We ran DFT (PBEsol) on the V(110)/Ir(111) bcc/fcc interface (listed from the bottom up, matched at 15:14 surface cells, strained by up to 1.8%, close-packed rows parallel) (remark: the same calculation in r2SCAN missed its lab check; an idealized interface) and found that its Wa for Ir over V is 6.50 J/m^2.